First-principles data

Calculations on the reaction Rh(acac)(CO)2(g) + 3/2 Al(CH3)3(g) → Rh(s) + 3/2 Al(acac)(CH3)2(g) + 1/8 Hacac(g) + 3/8 CO2(g) (Hacac: acetylacetone (enol), acac: acetylacetonate) with RPBE//rev-vdW-DF2 (remark: this method missed its lab check, putting depositions too far uphill) yield an electronic contribution to the reaction energy of -3.35 eV, a thermodynamic driving force as ΔG of reaction at 200 °C, each gas at 1 bar of -2.43 eV, a thermodynamic driving force as ΔG of reaction at 300 °C, each gas at 1 bar of -2.27 eV and a thermodynamic driving force as ΔG of reaction at 400 °C, each gas at 1 bar of -2.11 eV.

Calculations on the reaction 3 MoO2F2(g) + 4 CO(g) → Mo(s) + 2 MoOF3(g) + 4 CO2(g) with rev-vdW-DF2 (remark: this method missed its lab check, putting depositions too far uphill) yield an electronic contribution to the reaction energy of -1.66 eV, a thermodynamic driving force as ΔG of reaction at 200 °C, each gas at 1 bar of -0.60 eV, a thermodynamic driving force as ΔG of reaction at 300 °C, each gas at 1 bar of -0.44 eV and a thermodynamic driving force as ΔG of reaction at 400 °C, each gas at 1 bar of -0.28 eV.

Calculations on the reaction Ru(C2H5)Cp(CO)2(g) + 7 NH3(g) → Ru(s) + 7 HCN(g) + 2 CO(g) + 12 H2(g) with optB88-vdW//rev-vdW-DF2 (remark: this method missed its lab check, putting depositions too far uphill) yield an electronic contribution to the reaction energy of 15.99 eV, a thermodynamic driving force as ΔG of reaction at 200 °C, each gas at 1 bar of 4.81 eV, a thermodynamic driving force as ΔG of reaction at 300 °C, each gas at 1 bar of 3.07 eV and a thermodynamic driving force as ΔG of reaction at 400 °C, each gas at 1 bar of 1.31 eV.

Calculations on the reaction Cu(P(CH3)3)(acac)(g) + 3/2 [Al(N(CH3)2)3]2(g) + 7/2 H2(g) → CuAl2(s) + Al(N(CH3)2)2(acac)(g) + P(CH3)3(g) + 7 HN(CH3)2(g) (acac: acetylacetonate) with RPBE//rev-vdW-DF2 (remark: this method missed its lab check, putting depositions too far uphill) yield an electronic contribution to the reaction energy of -0.73 eV, a thermodynamic driving force as ΔG of reaction at 200 °C, each gas at 1 bar of -3.32 eV, a thermodynamic driving force as ΔG of reaction at 300 °C, each gas at 1 bar of -3.95 eV and a thermodynamic driving force as ΔG of reaction at 400 °C, each gas at 1 bar of -4.55 eV.

Calculations on the reaction 2 RuCl4(g) + 14 SiH3Cl(g) → Ru2Si3(s) + 11 SiCl2(g) + 21 H2(g) with r2SCAN+rVV10//rev-vdW-DF2 (remark: this method missed its lab check, putting depositions too far uphill) yield an electronic contribution to the reaction energy of 4.61 eV, a thermodynamic driving force as ΔG of reaction at 200 °C, each gas at 1 bar of -5.76 eV, a thermodynamic driving force as ΔG of reaction at 300 °C, each gas at 1 bar of -7.68 eV and a thermodynamic driving force as ΔG of reaction at 400 °C, each gas at 1 bar of -9.61 eV.

Calculations on the reaction NiCp(NO)(g) + AlH(CH3)2(g) → NiAl(s) + CpH(g) + HCN(g) + CO(g) + 5/2 H2(g) with rev-vdW-DF2 (remark: this method missed its lab check, putting depositions too far uphill) yield an electronic contribution to the reaction energy of -0.33 eV, a thermodynamic driving force as ΔG of reaction at 200 °C, each gas at 1 bar of -2.75 eV, a thermodynamic driving force as ΔG of reaction at 300 °C, each gas at 1 bar of -3.17 eV and a thermodynamic driving force as ΔG of reaction at 400 °C, each gas at 1 bar of -3.58 eV.

Calculations on the deposition reaction TiBr4 + Si3H8 → TiSi + 2 SiBr2 + 4 H2 (solid TiSi, all other species gaseous) with optB88-vdW//rev-vdW-DF2 (remark: this method missed its lab check, putting depositions too far uphill) yield an electronic contribution to the reaction energy of 2.83 eV, a thermodynamic driving force as ΔG of reaction at 200 °C, each gas at 1 bar of 0.39 eV, a thermodynamic driving force as ΔG of reaction at 300 °C, each gas at 1 bar of -0.07 eV and a thermodynamic driving force as ΔG of reaction at 400 °C, each gas at 1 bar of -0.53 eV.

Calculations on the reaction Mo(N(CH3)2)4(g) + 4 SiH3Cl(g) → MoSi2(s) + 4 CH3NCH2(g) + 2 SiCl2(g) + 8 H2(g) with optB88-vdW//rev-vdW-DF2 (remark: this method missed its lab check, putting depositions too far uphill) yield an electronic contribution to the reaction energy of 4.63 eV, a thermodynamic driving force as ΔG of reaction at 200 °C, each gas at 1 bar of -1.94 eV, a thermodynamic driving force as ΔG of reaction at 300 °C, each gas at 1 bar of -3.11 eV and a thermodynamic driving force as ΔG of reaction at 400 °C, each gas at 1 bar of -4.29 eV.

With optB88-vdW//rev-vdW-DF2, we obtain for the reaction Rh(CH2CHCH2)3(g) + Al(C2H5)3(g) → RhAl(s) + 5/2 CH3CHCH2(g) + 15/4 C2H4(g) (remark: this method missed its lab check, putting depositions too far uphill) an electronic contribution to the reaction energy of -1.03 eV, a thermodynamic driving force as ΔG of reaction at 200 °C, each gas at 1 bar of -4.36 eV, a thermodynamic driving force as ΔG of reaction at 300 °C, each gas at 1 bar of -5.01 eV and a thermodynamic driving force as ΔG of reaction at 400 °C, each gas at 1 bar of -5.64 eV.

With rev-vdW-DF2, we obtain for the reaction NbCp(CO)4(g) + 2 SiCl4(g) + 29/6 H2(g) → NbSi2(s) + 5/3 CH3CCH(g) + 4 CO(g) + 8 HCl(g) (remark: this method missed its lab check, putting depositions too far uphill) an electronic contribution to the reaction energy of 10.42 eV, a thermodynamic driving force as ΔG of reaction at 200 °C, each gas at 1 bar of 5.69 eV, a thermodynamic driving force as ΔG of reaction at 300 °C, each gas at 1 bar of 4.74 eV and a thermodynamic driving force as ΔG of reaction at 400 °C, each gas at 1 bar of 3.81 eV.

With r2SCAN+rVV10//rev-vdW-DF2, we obtain for the reaction Cu(hfac)2(g) + 6 Al(CH3)2Cl(g) → CuAl(s) + 2 Al(hfac)(CH3)2(g) + 3 Al(CH3)Cl2(g) + 5 CH3(g) (hfac: hexafluoroacetylacetonate) (remark: this method missed its lab check, putting depositions too far uphill) an electronic contribution to the reaction energy of 3.28 eV, a thermodynamic driving force as ΔG of reaction at 200 °C, each gas at 1 bar of 1.22 eV, a thermodynamic driving force as ΔG of reaction at 300 °C, each gas at 1 bar of 0.87 eV and a thermodynamic driving force as ΔG of reaction at 400 °C, each gas at 1 bar of 0.53 eV.

Calculations on the reaction Ti(C6H6)2(g) + Al(CH3)3(g) → TiAl(s) + 2 C6H6(g) + 3/4 C2H4(g) + 3/2 CH4(g) with RPBE//rev-vdW-DF2 (remark: this method missed its lab check, putting depositions too far uphill) yield an electronic contribution to the reaction energy of -1.54 eV, a thermodynamic driving force as ΔG of reaction at 200 °C, each gas at 1 bar of -2.63 eV, a thermodynamic driving force as ΔG of reaction at 300 °C, each gas at 1 bar of -2.86 eV and a thermodynamic driving force as ΔG of reaction at 400 °C, each gas at 1 bar of -3.08 eV.

Calculations on the reaction IrF6(g) + 6 AlCl3(g) + 3 H2(g) → Ir(s) + 6 AlCl2F(g) + 6 HCl(g) with r2SCAN+rVV10//rev-vdW-DF2 (remark: this method missed its lab check, putting depositions too far uphill) yield an electronic contribution to the reaction energy of -7.30 eV, a thermodynamic driving force as ΔG of reaction at 200 °C, each gas at 1 bar of -9.11 eV, a thermodynamic driving force as ΔG of reaction at 300 °C, each gas at 1 bar of -9.48 eV and a thermodynamic driving force as ΔG of reaction at 400 °C, each gas at 1 bar of -9.86 eV.

Calculations on the reaction 5/2 RuSi(s) + [RuF5]2(g) → 9/2 Ru(s) + 5/2 SiF4(g) with r2SCAN+rVV10//rev-vdW-DF2 (remark: this method missed its lab check, putting depositions too far uphill) yield an electronic contribution to the reaction energy of -16.00 eV, a thermodynamic driving force as ΔG of reaction at 200 °C, each gas at 1 bar of -16.94 eV, a thermodynamic driving force as ΔG of reaction at 300 °C, each gas at 1 bar of -17.13 eV and a thermodynamic driving force as ΔG of reaction at 400 °C, each gas at 1 bar of -17.31 eV.

Calculations on the reaction Ni(tmeda)Cl2(g) + 3 SiH3N(CH3)2(g) → NiSi2(s) + tmeda(g) + 3 HN(CH3)2(g) + SiCl2(g) + 3 H2(g) (tmeda: tetramethylethylenediamine) with r2SCAN+rVV10//rev-vdW-DF2 (remark: this method missed its lab check, putting depositions too far uphill) yield an electronic contribution to the reaction energy of 0.84 eV, a thermodynamic driving force as ΔG of reaction at 200 °C, each gas at 1 bar of -1.74 eV, a thermodynamic driving force as ΔG of reaction at 300 °C, each gas at 1 bar of -2.26 eV and a thermodynamic driving force as ΔG of reaction at 400 °C, each gas at 1 bar of -2.78 eV.

With r2SCAN+rVV10//rev-vdW-DF2, we obtain for the reaction 2 CoH(PF3)4(g) + 9 Al(N(CH3)2)3(g) → Co2Al9(s) + 8 PF3(g) + 27 CH3NCH2(g) + 29/2 H2(g) (remark: this method missed its lab check, putting depositions too far uphill) an electronic contribution to the reaction energy of 45.33 eV, a thermodynamic driving force as ΔG of reaction at 200 °C, each gas at 1 bar of 12.17 eV, a thermodynamic driving force as ΔG of reaction at 300 °C, each gas at 1 bar of 6.37 eV and a thermodynamic driving force as ΔG of reaction at 400 °C, each gas at 1 bar of 0.56 eV.

With r2SCAN+rVV10//rev-vdW-DF2, we obtain for the reaction 3 Ir(CH2CHCH2)3(g) + 10 SiH3Cl(g) → Ir3Si5(s) + 9 CH3CHCH2(g) + 5 SiCl2(g) + 21/2 H2(g) (remark: this method missed its lab check, putting depositions too far uphill) an electronic contribution to the reaction energy of -4.79 eV, a thermodynamic driving force as ΔG of reaction at 200 °C, each gas at 1 bar of -12.85 eV, a thermodynamic driving force as ΔG of reaction at 300 °C, each gas at 1 bar of -14.51 eV and a thermodynamic driving force as ΔG of reaction at 400 °C, each gas at 1 bar of -16.16 eV.

Calculations on the reaction Mo3Si(s) + MoO2Br2(g) → MoBr2(s) + SiO2(s) + 3 Mo(s) with rev-vdW-DF2 (remark: this method missed its lab check, putting depositions too far uphill) yield an electronic contribution to the reaction energy of -3.70 eV, a thermodynamic driving force as ΔG of reaction at 200 °C, each gas at 1 bar of -2.48 eV, a thermodynamic driving force as ΔG of reaction at 300 °C, each gas at 1 bar of -2.25 eV and a thermodynamic driving force as ΔG of reaction at 400 °C, each gas at 1 bar of -2.02 eV.

With r2SCAN+rVV10//rev-vdW-DF2, we obtain for the reaction 1/4 Mo(s) + MoO2F2(g) → 3/4 MoO2(s) + 1/2 MoOF4(g) (remark: this method missed its lab check, putting depositions too far uphill) an electronic contribution to the reaction energy of -1.52 eV, a thermodynamic driving force as ΔG of reaction at 200 °C, each gas at 1 bar of -0.92 eV, a thermodynamic driving force as ΔG of reaction at 300 °C, each gas at 1 bar of -0.80 eV and a thermodynamic driving force as ΔG of reaction at 400 °C, each gas at 1 bar of -0.68 eV.

With r2SCAN+rVV10//rev-vdW-DF2, we obtain for Ti(CH3)Cl3(g) + 6 SiHCl3(g) → TiSi2(s) + SiCl3CH3(g) + 3 SiCl4(g) + 6 HCl(g) (remark: this method missed its lab check, putting depositions too far uphill) an electronic contribution to the reaction energy of 3.88 eV, a thermodynamic driving force as ΔG of reaction at 200 °C, each gas at 1 bar of 2.45 eV, a thermodynamic driving force as ΔG of reaction at 300 °C, each gas at 1 bar of 2.17 eV and a thermodynamic driving force as ΔG of reaction at 400 °C, each gas at 1 bar of 1.89 eV.

With optB88-vdW//rev-vdW-DF2, we obtain for the reaction Co(acac)2(g) + 2 SiH3N(CH3)2(g) → CoSi2(s) + 4 C2H2(g) + 2 HCN(g) + 4 CO(g) + 11 H2(g) (acac: acetylacetonate) (remark: this method missed its lab check, putting depositions too far uphill) an electronic contribution to the reaction energy of 18.86 eV, a thermodynamic driving force as ΔG of reaction at 200 °C, each gas at 1 bar of 4.42 eV, a thermodynamic driving force as ΔG of reaction at 300 °C, each gas at 1 bar of 1.95 eV and a thermodynamic driving force as ΔG of reaction at 400 °C, each gas at 1 bar of -0.55 eV.

With RPBE//rev-vdW-DF2, we obtain for the reaction 3 Al(CH3)3(g) + 1/2 [ScCl3]2(g) → Al3Sc(s) + 3 C2H6(g) + 3 CH3Cl(g) (remark: this method missed its lab check, putting depositions too far uphill) an electronic contribution to the reaction energy of 2.39 eV, a thermodynamic driving force as ΔG of reaction at 200 °C, each gas at 1 bar of 2.24 eV, a thermodynamic driving force as ΔG of reaction at 300 °C, each gas at 1 bar of 2.15 eV and a thermodynamic driving force as ΔG of reaction at 400 °C, each gas at 1 bar of 2.09 eV.

Calculations on the reaction 13/6 MoSi2(s) + Mo((CH3)3CN)2(N(CH3)2)2(g) → Si3N4(s) + 19/6 MoC(s) + 4/3 SiC(s) + 15/2 CH4(g) with rev-vdW-DF2 (remark: this method missed its lab check, putting depositions too far uphill) yield an electronic contribution to the reaction energy of -10.04 eV, a thermodynamic driving force as ΔG of reaction at 200 °C, each gas at 1 bar of -14.23 eV, a thermodynamic driving force as ΔG of reaction at 300 °C, each gas at 1 bar of -14.95 eV and a thermodynamic driving force as ΔG of reaction at 400 °C, each gas at 1 bar of -15.66 eV.

With r2SCAN+rVV10//rev-vdW-DF2, we obtain for the reaction Ru(C6H6)(chd)(g) + 1/3 Si3H8(g) → RuSi(s) + 2 C6H6(g) + 7/3 H2(g) (chd: 1,3-cyclohexadiene) (remark: this method missed its lab check, putting depositions too far uphill) an electronic contribution to the reaction energy of -2.45 eV, a thermodynamic driving force as ΔG of reaction at 200 °C, each gas at 1 bar of -4.46 eV, a thermodynamic driving force as ΔG of reaction at 300 °C, each gas at 1 bar of -4.83 eV and a thermodynamic driving force as ΔG of reaction at 400 °C, each gas at 1 bar of -5.19 eV.

Calculations on the reaction 25/8 IrSi(s) + IrCl(CO)3(g) → 11/8 Ir3Si(s) + 3/2 SiO2(s) + 3 C(s) + 1/4 SiCl4(g) with RPBE//rev-vdW-DF2 (remark: this method missed its lab check, putting depositions too far uphill) yield an electronic contribution to the reaction energy of -5.47 eV, a thermodynamic driving force as ΔG of reaction at 200 °C, each gas at 1 bar of -4.04 eV, a thermodynamic driving force as ΔG of reaction at 300 °C, each gas at 1 bar of -3.76 eV and a thermodynamic driving force as ΔG of reaction at 400 °C, each gas at 1 bar of -3.48 eV.

Calculations on WSi2 deposition via WO2Cl2(g) + 2 SiCl4(g) + 7 H2(g) → WSi2(s) + 10 HCl(g) + 2 H2O(g) with r2SCAN+rVV10//rev-vdW-DF2 (remark: this method missed its lab check, putting depositions too far uphill) yield an electronic contribution to the reaction energy of 5.85 eV, a thermodynamic driving force as ΔG of reaction at 200 °C, each gas at 1 bar of 4.53 eV, a thermodynamic driving force as ΔG of reaction at 300 °C, each gas at 1 bar of 4.17 eV and a thermodynamic driving force as ΔG of reaction at 400 °C, each gas at 1 bar of 3.83 eV.

With RPBE//rev-vdW-DF2, we obtain for the reaction 6 Al(CH3CH(CH2)CH3)3(g) + Ru(CO)5(g) → RuAl6(s) + 9 CH3CH(CH3)CH3(g) + 9 CH3C(CH2)CH3(g) + 5 CO(g) (remark: this method missed its lab check, putting depositions too far uphill) an electronic contribution to the reaction energy of -2.55 eV, a thermodynamic driving force as ΔG of reaction at 200 °C, each gas at 1 bar of -14.51 eV, a thermodynamic driving force as ΔG of reaction at 300 °C, each gas at 1 bar of -16.84 eV and a thermodynamic driving force as ΔG of reaction at 400 °C, each gas at 1 bar of -19.14 eV.

With optB88-vdW//rev-vdW-DF2, we obtain for the reaction 37/2 Mo(s) + Mo(C6H6)(CO)3(g) → 9 Mo2C(s) + 3/2 MoO2(s) + 3 H2(g) (remark: this method missed its lab check, putting depositions too far uphill) an electronic contribution to the reaction energy of -9.96 eV, a thermodynamic driving force as ΔG of reaction at 200 °C, each gas at 1 bar of -11.28 eV, a thermodynamic driving force as ΔG of reaction at 300 °C, each gas at 1 bar of -11.36 eV and a thermodynamic driving force as ΔG of reaction at 400 °C, each gas at 1 bar of -11.47 eV.

Calculations on the reaction 12 NiSi2(s) + Ni(Me-amd)2(g) → Si3N4(s) + 13 NiSi(s) + 8 SiC(s) + 9 H2(g) (Me-amd: N,N'-dimethylacetamidinate) with rev-vdW-DF2 (remark: this method missed its lab check, putting depositions too far uphill) yield an electronic contribution to the reaction energy of -12.67 eV, a thermodynamic driving force as ΔG of reaction at 200 °C, each gas at 1 bar of -17.75 eV, a thermodynamic driving force as ΔG of reaction at 300 °C, each gas at 1 bar of -18.40 eV and a thermodynamic driving force as ΔG of reaction at 400 °C, each gas at 1 bar of -19.08 eV.

Calculations on the reaction Ni(Me-amd)2(g) + 5 AlH3(N(CH3)3)(g) → NiAl3(s) + 2 AlH2(Me-amd)(g) + 5 N(CH3)3(g) + 11/2 H2(g) (Me-amd: N,N'-dimethylacetamidinate) with r2SCAN+rVV10//rev-vdW-DF2 (remark: this method missed its lab check, putting depositions too far uphill) yield an electronic contribution to the reaction energy of -3.64 eV, a thermodynamic driving force as ΔG of reaction at 200 °C, each gas at 1 bar of -7.87 eV, a thermodynamic driving force as ΔG of reaction at 300 °C, each gas at 1 bar of -8.68 eV and a thermodynamic driving force as ΔG of reaction at 400 °C, each gas at 1 bar of -9.50 eV.

Calculations on the reaction Ti(C6H6)2(g) + 3/2 [AlCl3]2(g) + 9/2 H2(g) → Al3Ti(s) + 2 C6H6(g) + 9 HCl(g) with RPBE//rev-vdW-DF2 (remark: this method missed its lab check, putting depositions too far uphill) yield an electronic contribution to the reaction energy of 8.03 eV, a thermodynamic driving force as ΔG of reaction at 200 °C, each gas at 1 bar of 5.25 eV, a thermodynamic driving force as ΔG of reaction at 300 °C, each gas at 1 bar of 4.68 eV and a thermodynamic driving force as ΔG of reaction at 400 °C, each gas at 1 bar of 4.11 eV.

With optB88-vdW//rev-vdW-DF2, we obtain for the reaction Ru(s) + O2(g) → RuO2(s) (remark: not checked against measurements) an electronic contribution to the reaction energy of -3.79 eV, a thermodynamic driving force as ΔG of reaction at 200 °C, each gas at 1 bar of -2.83 eV, a thermodynamic driving force as ΔG of reaction at 300 °C, each gas at 1 bar of -2.64 eV and a thermodynamic driving force as ΔG of reaction at 400 °C, each gas at 1 bar of -2.45 eV.